Computed values

| formula | space group | theory | remark | top optical phonon [cm-1] |
|---|---|---|---|---|
| RbAlPH | P63mc | PBEsol | without LO-TO splitting | 1659 |
| CoCuCl3I | P1, #1 | PET-OMat-S (machine-learned potential) | without LO-TO splitting | 315 |
| Al7As4Sb3 | R3, #146 | PBEsol | without LO-TO splitting | 340 |
| PtAlMn2 | P4/mmm, #123 | HSE06 | not the ground state; without LO-TO splitting | 304 |
| InLi2NaF6 | R3, #146 | SevenNet-0 (machine-learned potential) | without LO-TO splitting | 452 |
| Ni5PdFe4Mn2 | Pmm2, #25 | PET-OMat-S (machine-learned potential) | without LO-TO splitting | 272 |
| GaMnCu2 | Fm-3m, #225 | r2SCAN | without LO-TO splitting | 234 |
| WMoPt2 | P4/mmm | PBEsol | without LO-TO splitting | 223 |